Calculations on a (0001) slab of HfC (hafnium carbide) (P63/mmc) (7.0 Å thick) with r2SCAN yield an ionization potential (IP) of 4.13 eV.